Calculated properties

compound  symmetry  system  method  remark  energy of substitution [eV]
Ga2Se2Te  I41md  Hg substituting for Ga, 1 in 16  DFT (LDA)  doubtful: it includes the strain energy of another functional's geometry  1.5
Al6P2As3Sb  Pm  sulfur on the phosphorus site (site 2 of 2), 1 in 8  DFT-r2SCAN  -  0.5